We ran rev-vdW-DF2 on the band of the O-H stretch of weakly hydrogen-bonded OH bonded to Si (the higher in wavenumber of 2 such; 2 modes per cell) at the reacting site after the step O-H* + HfBr4 → O-HfBr3* + HBr on Q³ α-cristobalite SiO2(101) surface (4.9 SiOH nm⁻²) (lateral cell size 1.6 nm²) (remark: not checked against measurements; the product may have lower forms) and found that its IR intensity per cell with the field normal to the surface is 95 km/mol.
When the band of the rock of CH3 bonded to Al (the 3rd highest in wavenumber of 3 such; one mode per cell) at the reacting site after the step Si-H* + AlMe3 → Si-AlMe2* + CH4 on (2×1)-reconstructed Si(100) surface with each dimer atom capped by a single H (lateral cell size 1.2 nm²) is calculated with rev-vdW-DF2 (remark: not checked against measurements; the product may have lower forms), the IR intensity per cell with the field normal to the surface is 0.0 km/mol.